Computed values

dissociative electron attachment to gas-phase RuF4 yielding F⁻ and RuF3; r²SCAN-D4//ωB97X-D3(BJ) (remark: not checked against measurements); thermodynamic energy threshold E_thr at 0 K: 0.68 eV
the gas-phase dissociative electron attachment e⁻ + CBr3 → CBr2 + Br⁻; ωB97M-V//ωB97X-D3(BJ) (remark: not checked against measurements); thermodynamic energy threshold E_thr at 0 K: -1.00 eV